CCSD(T) with measured sublimation enthalpies and rev-vdW-DF2's formation energy of the solid gives the gas-to-solid reaction forming one TaSi2(s) from TaI5(g) and 13/8 Si2H6(g), with 5/4 SiI4(g) and 39/8 H2(g) as by-products a heat of reaction at 298 K (ΔH) of -2.40 eV.
ωB97M-V with measured sublimation enthalpies predicts that the reaction Ru(CH2CHCH2)2(cod)(g) + 6 HCHO(g) → Ru(s) + 7 C2H2(g) + 6 CO(g) + 10 H2(g) (cod: 1,5-cyclooctadiene) (remark: this method missed its lab check) has a heat of reaction at 298 K (ΔH) of 14.75 eV.
ωB97M-V with measured sublimation enthalpies and rev-vdW-DF2's formation energy of the solid predicts that the gas-to-solid reaction forming one NbSi2(s) from NbCl5(g) and 13/4 SiH4(g), with 5/4 SiCl4(g) and 13/2 H2(g) as by-products (remark: this method missed its lab check) has a heat of reaction at 298 K (ΔH) of -3.81 eV.
CCSD(T) with measured sublimation enthalpies and rev-vdW-DF2's formation energy of the solid gives the reaction 7 Al(CH3)3(g) + TiI4(g) → Al3Ti(s) + 4 AlI(g) + 21 CH3(g) a heat of reaction at 298 K (ΔH) of 40.16 eV.
ωB97M-V with measured sublimation enthalpies and rev-vdW-DF2's formation energy of the solid gives the reaction 2 CoCp(CO)2(g) + 9 AlH3(N(CH3)3)(g) → Co2Al9(s) + 2 CpH(g) + 9 N(CH3)3(g) + 4 CO(g) + 25/2 H2(g) (remark: this method missed its lab check) a heat of reaction at 298 K (ΔH) of -2.32 eV.
ωB97M(2) with measured sublimation enthalpies and rev-vdW-DF2's formation energy of the solid predicts that the reaction Co(Me-amd)2(g) + SiH3CH3(g) → CoSi(s) + HMe-amd(g) + CH3NCNCH3(g) + C2H4(g) + 2 H2(g) (HMe-amd: N,N'-dimethylacetamidine, Me-amd: N,N'-dimethylacetamidinate) (remark: the same calculation in ωB97M-V missed its lab check) has a heat of reaction at 298 K (ΔH) of 0.26 eV.
ωB97M(2) with measured sublimation enthalpies gives the reaction 2 MoOCl3(g) + 2 SiH4(g) → Mo(s) + MoO2Cl2(g) + 2 SiCl2(g) + 4 H2(g) (remark: the same calculation in ωB97M-V missed its lab check) a heat of reaction at 298 K (ΔH) of -0.46 eV.
ωB97M-V with measured sublimation enthalpies predicts that the reaction Rh(EtCp)(chd)(g) + 35/2 H2(g) → Rh(s) + 13 CH4(g) (chd: 1,3-cyclohexadiene) (remark: this method missed its lab check) has a heat of reaction at 298 K (ΔH) of -13.00 eV.
ωB97M(2) with measured sublimation enthalpies and rev-vdW-DF2's formation energy of the solid gives the reaction 3 MoOCl4(g) + SiCl4(g) + 11 H2(g) → Mo3Si(s) + 16 HCl(g) + 3 H2O(g) (remark: the same calculation in ωB97M-V missed its lab check) a heat of reaction at 298 K (ΔH) of 0.47 eV.
ωB97M-V with measured sublimation enthalpies and rev-vdW-DF2's formation energy of the solid gives the reaction Ni(CH2CHCH2)Cp(g) + 15/4 Al(CH3)3(g) → NiAl(s) + 11/4 Al(CH3)2Cp(g) + 27/4 H2(g) (remark: this method missed its lab check) a heat of reaction at 298 K (ΔH) of -0.03 eV.
ωB97M-V with measured sublimation enthalpies and rev-vdW-DF2's formation energy of the solid gives the reaction RuCp2(g) + 1/2 [Al(N(CH3)2)3]2(g) → RuAl(s) + 2 CpH(g) + 3 CH3NCH2(g) + 1/2 H2(g) (remark: this method missed its lab check) a heat of reaction at 298 K (ΔH) of 4.18 eV.
ωB97M(2) with measured sublimation enthalpies and rev-vdW-DF2's formation energy of the solid predicts that the reaction 2 NiCp2(g) + SiH3N(CH3)2(g) → Ni2Si(s) + 4 CpH(g) + CH3NCH2(g) (remark: the same calculation in ωB97M-V missed its lab check) has a heat of reaction at 298 K (ΔH) of -0.04 eV.
ωB97M-V with measured sublimation enthalpies and rev-vdW-DF2's formation energy of the solid predicts that the reaction Ti(C6H6)2(g) + 2 SiH2Cl2(g) → TiSi2(s) + 2 C6H6(g) + 4 HCl(g), per Ti(C6H6)2 consumed (remark: this method missed its lab check) has a heat of reaction at 298 K (ΔH) of 0.39 eV.
ωB97M-V with measured sublimation enthalpies and rev-vdW-DF2's formation energy of the solid gives the reaction 5 Mo((CH3)3CN)2(N(CH3)2)2(g) + 3 SiCl4(g) → Mo5Si3(s) + 10 CH3C(CH2)CH3(g) + 10 CH3NCH2(g) + 4 H2(g) + 5 N2(g) + 12 HCl(g) (remark: this method missed its lab check) a heat of reaction at 298 K (ΔH) of 14.43 eV.
ωB97M(2) with measured sublimation enthalpies and rev-vdW-DF2's formation energy of the solid predicts that the reaction Co(acac)3(g) + 2 SiH3N(CH3)2(g) → CoSi2(s) + 2 HN(CH3)2(g) + 2 CH3CCH(g) + 3 CH2CO(g) + 3 CO(g) + 11/2 H2(g) (acac: acetylacetonate) (remark: the same calculation in ωB97M-V missed its lab check) has a heat of reaction at 298 K (ΔH) of 10.58 eV.
ωB97M-V with measured sublimation enthalpies and rev-vdW-DF2's formation energy of the solid predicts that the reaction Ru(acac)2(CO)2(g) + 3/2 SiH3Cl(g) → RuSi(s) + 4/5 CH2CCCCH2(g) + 1/2 SiHCl3(g) + 2 CH3CHO(g) + 4 CO(g) + 17/5 H2(g) (acac: acetylacetonate) (remark: this method missed its lab check) has a heat of reaction at 298 K (ΔH) of 5.45 eV.
ωB97M-V with measured sublimation enthalpies and rev-vdW-DF2's formation energy of the solid predicts that the reaction Co(acac)2(g) + AlI3(g) → CoAl(s) + 2 CH3CHCH2(g) + 11/3 CO(g) + 3/2 I2(g) + 1/3 CH4(g) + 1/3 H2O(g) (acac: acetylacetonate) (remark: this method missed its lab check) has a heat of reaction at 298 K (ΔH) of 4.91 eV.
ωB97M(2) with measured sublimation enthalpies and rev-vdW-DF2's formation energy of the solid gives the reaction Ta(CH3)3Cl2(g) + 4 [Al(CH3)2Cl]2(g) → Al3Ta(s) + 5 Al(CH3)Cl2(g) + 14 CH3(g) (remark: the same calculation in ωB97M-V missed its lab check) a heat of reaction at 298 K (ΔH) of 28.06 eV.
ωB97M(2) with measured sublimation enthalpies and rev-vdW-DF2's formation energy of the solid predicts that the reaction Ni(iPr-amd)2(g) + 3/2 SiH3Cl(g) → NiSi(s) + 2 CH3CH(CH3)NC(CH3)NC(CH3)CH3(g) + 1/2 SiHCl3(g) + 3 H2(g) (iPr-amd: N,N'-diisopropylacetamidinate) (remark: the same calculation in ωB97M-V missed its lab check) has a heat of reaction at 298 K (ΔH) of -0.38 eV.
ωB97M(2) with measured sublimation enthalpies and rev-vdW-DF2's formation energy of the solid predicts that Ni(PF3)4(g) + 2 SiH3N(CH3)2(g) → NiSi2(s) + 4 PF3(g) + 2 CH3NCH2(g) + 4 H2(g) (remark: the same calculation in ωB97M-V missed its lab check) has a heat of reaction at 298 K (ΔH) of 5.15 eV.
ωB97M-V with measured sublimation enthalpies and rev-vdW-DF2's formation energy of the solid predicts that the reaction 6 Al(CH3)3(g) + 1/2 [ScBr3]2(g) → Al3Sc(s) + 3 AlBr(g) + 18 CH3(g) (remark: this method missed its lab check) has a heat of reaction at 298 K (ΔH) of 35.97 eV.
ωB97M-V with measured sublimation enthalpies gives the reaction Ir(acac)(CO)2(g) + 3 NH3(g) → Ir(s) + 3 HCN(g) + 4 CO(g) + 13/2 H2(g) (acac: acetylacetonate) (remark: this method missed its lab check) a heat of reaction at 298 K (ΔH) of 8.24 eV.
ωB97M-V with measured sublimation enthalpies gives the reaction TaF5(g) + 5 Al(CH3)3(g) → Ta(s) + 5 Al(CH3)2F(g) + 5 CH3(g) (remark: this method missed its lab check) a heat of reaction at 298 K (ΔH) of 6.45 eV.
ωB97M(2) with measured sublimation enthalpies and rev-vdW-DF2's formation energy of the solid predicts that the reaction 2 TaCl5(g) + 6 [Al(CH3)2Cl]2(g) → Ta2Al(s) + 11 Al(CH3)Cl2(g) + 13 CH3(g) (remark: the same calculation in ωB97M-V missed its lab check) has a heat of reaction at 298 K (ΔH) of 27.11 eV.
ωB97M(2) with measured sublimation enthalpies gives the reaction Al(CH3)3(g) + 1/2 [NiCl2]2(g) → Ni(s) + Al(CH3)Cl2(g) + 2 CH3(g) (remark: the same calculation in ωB97M-V missed its lab check) a heat of reaction at 298 K (ΔH) of 0.89 eV.
ωB97M-V with measured sublimation enthalpies and rev-vdW-DF2's formation energy of the solid gives the reaction W((CH3)3CN)2(N(CH3)2)2(g) + 2 SiHCl3(g) + 3 H2(g) → WSi2(s) + 2 CH3C(CH2)CH3(g) + 2 CH3NCH2(g) + 6 HCl(g) + 2 NH3(g) (remark: this method missed its lab check) a heat of reaction at 298 K (ΔH) of 5.28 eV.
ωB97M(2) with measured sublimation enthalpies and rev-vdW-DF2's formation energy of the solid gives the reaction 3 Ir(C2H4)2Cp(g) + 1/2 Si2Cl6(g) + 3 H2(g) → Ir3Si(s) + 3 CpH(g) + 6 C2H4(g) + 3 HCl(g) (remark: the same calculation in ωB97M-V missed its lab check) a heat of reaction at 298 K (ΔH) of 3.33 eV.
ωB97M-V with measured sublimation enthalpies and rev-vdW-DF2's formation energy of the solid gives the reaction 2 Rh(acac)3(g) + 9 Al(CH3)3(g) → Rh2Al9(s) + 6 CH3CHCH2(g) + 6 C2H4(g) + 15/2 C2H2(g) + 12 CO(g) + 24 H2(g) (acac: acetylacetonate) (remark: this method missed its lab check) a heat of reaction at 298 K (ΔH) of 33.33 eV.
ωB97M-V with measured sublimation enthalpies and rev-vdW-DF2's formation energy of the solid predicts that the reaction 2 PtF6(g) + SiH2I2(g) → Pt2Si(s) + 6 F2(g) + H2(g) + I2(g) (remark: this method missed its lab check) has a heat of reaction at 298 K (ΔH) of 10.53 eV.
ωB97M(2) with measured sublimation enthalpies and rev-vdW-DF2's formation energy of the solid predicts that the reaction 2 Co(EtCp)2(g) + 1/2 Si2Cl6(g) → Co2Si(s) + 23/6 cyclo[C(CHCH3)CHCHCHCH](g) + 7/12 C2H4(g) + 3 HCl(g) (remark: the same calculation in ωB97M-V missed its lab check) has a heat of reaction at 298 K (ΔH) of 7.44 eV.
ωB97M(2) with measured sublimation enthalpies and rev-vdW-DF2's formation energy of the solid predicts that the reaction 3 Rh(acac)3(g) + 4 SiH3N(CH3)2(g) → Rh3Si4(s) + 4 CH3NCH2(g) + 9 CH3CCH(g) + 63/8 CH2CO(g) + 9/4 CO2(g) + 8 H2(g) + 45/8 H2O(g) (acac: acetylacetonate) (remark: the same calculation in ωB97M-V missed its lab check) has a heat of reaction at 298 K (ΔH) of 24.61 eV.
CCSD(T) with measured sublimation enthalpies and rev-vdW-DF2's formation energy of the solid gives the reaction 11 AlH3(N(CH3)3)(g) + RuF5(g) → RuAl6(s) + 5 AlF(g) + 11 N(CH3)3(g) + 33/2 H2(g) a heat of reaction at 298 K (ΔH) of -6.60 eV.